Sr3InRhO6 (space group R-3c) was studied in hybrid DFT (HSE06), where its theoretical least direct gap equals 3.44 eV and its theoretical band gap with spin-orbit coupling equals 3.28 eV.

monoclinic Tl2MnI2Br2 (space group No. 12) was studied in r²SCAN+U+rVV10 shifted to the HSE06 gap, where its onset of direct absorption at 1 per μm equals 3.67 eV, its theoretical onset above band gap equals 0.34 eV, its onset of direct absorption at 10 per μm equals 4.10 eV, its direct absorption at 589 nm equals 0.00 per μm and its efficiency of an ideal solar cell 0.5 μm thick by direct absorption equals 0.7 %.

Within r²SCAN+rVV10, CsAgTe (space group P-6m2) is found to have an energy of formation of -0.77 eV/atom.

Within DFT (r2SCAN), rhombohedral Mg12Ag6Al (space group No. 148) is found to have a volume of 19.2 Å³/atom.